| Crystal | Space group | Theory | Remark | Maximum zone-center phonon frequency (no LO-TO splitting) [cm⁻¹] |
|---|---|---|---|---|
| Mg2B | P-3m1 | HSE | without LO-TO splitting | 841 |